{"formula": "Tl2CaCdF6", "sg": "Pmma", "xc": "r2SCAN+U, scaled to measurement", "r²SCAN+U emission energy Eem of Mn²⁺ [eV]": 2.20}
{"formula": "Li₄CaMg₂Si₂N₆", "sg": "P1̄", "xc": "DFT (r2SCAN)", "cell volume per atom [Å3/atom]": 10.6}